First-principles data

elementary step Ta(CH$_{3}$)* → Ta(CH$_{2}$)* + H* on the N-terminated (10$\bar{1}$1) surface of ε-phase TaN | r2SCAN+rVV10//rev-vdW-DF2 (remark: the same calculation in rev-vdW-DF2 missed its lab check) | activation energy from the adsorbed reactant 0.47 eV
c-boron nitride, B$_{\mathrm{N}}$ center, trigonal C_3v center, charge q = +4 | HSE06 at r2SCAN's lattice | interatomic distance d_B–N from the defect B, averaged over 3 adjacent N atoms 1.570 Å